Calculated properties

formula	case	method	remark	core-level Hf 4f7/2 binding-energy shift (relative to the substrate's own line) [eV]
HfO$_{2}$(001) (monoclinic, clean surface)	surface Hf atom (bonded to 6 O; 0.8 Å below the adsorbate-free surface's top heavy atom) beside intact adsorbed C2H4, areal coverage of 0.95 per square nanometer	PBEsol ΔSCF on r2SCAN+rVV10 geometries	its lab check passed, but had no case like this; the surface is metastable, as it has a lower form; a bond of the surface opens; less sure for a transition metal in a compound	0.06